{"compound": "otherwise H-covered InN(0001)", "system": "reaction H2(g) + CH3* → H* + CH4(g) (exchange with a surface group; the molecule's H atom bonds to the surface group's C atom, and the rest of the molecule stays on the surface) at a surface In atom, H on three top atoms in four, a neighbouring In bears H, 1.30 nm² cell", "method": "rev-vdW-DF2//r2SCAN+rVV10", "remark": "not checked against measurements", "adsorption energy before reaction (negative if bound) [eV]": -0.13, "reaction energy (from the separated reactants to the separated products) [eV]": -0.23, "reaction energy (from the separated reactants to the adsorbed products, before desorption) [eV]": -0.49, "desorption energy of the gaseous product [eV]": 0.26}
{"compound": "trimethylsilylated α-cristobalite SiO2(101) with 2.4 OSiMe3 and 2.4 OH per nm²", "system": "etch step (*O)Si(CH3)3 + HCl(g) → (*O)SiCl(CH3)2 + CH4(g) (HCl replacing CH3), 1.63 nm² cell", "method": "rev-vdW-DF2//r2SCAN+rVV10", "remark": "not checked against measurements", "adsorption energy before reaction (negative if bound) [eV]": -0.46, "reaction energy (from the separated reactants to the separated products) [eV]": -1.20, "reaction energy (from the separated reactants to the adsorbed products, before desorption) [eV]": -1.33, "desorption energy of the gaseous product [eV]": 0.13}
{"compound": "H-covered 3C-SiC(001)-2×1", "system": "reaction CH3(g) + H* → CH4(g) (abstraction by a radical) at a surface Si atom, 1.52 nm² cell", "method": "RPBE//r2SCAN+rVV10", "remark": "not checked against measurements", "adsorption energy before reaction (negative if bound) [eV]": 0.08, "reaction energy (from the separated reactants to the separated products) [eV]": -1.12, "reaction energy (from the separated reactants to the adsorbed products, before desorption) [eV]": -1.08, "desorption energy of the gaseous product [eV]": -0.04}
{"compound": "clean Ge(001)-(2×1) surface, εxx = εyy = −1.5%", "system": "reaction SiH2Cl2(g) → SiH2Cl* + Cl* (dissociative adsorption; the two halves go to facing atoms of two dimer rows) at whichever two nearby dimer atoms give the lowest path (bare Ge and bare Ge), 2.48 nm² cell", "method": "r2SCAN+rVV10", "remark": "not checked against measurements", "adsorption energy before reaction (negative if bound) [eV]": -0.43, "reaction energy (from the separated reactants to the product) [eV]": -1.16, "reaction energy (from the separated reactants to the product, at the best site found) [eV]": -1.21}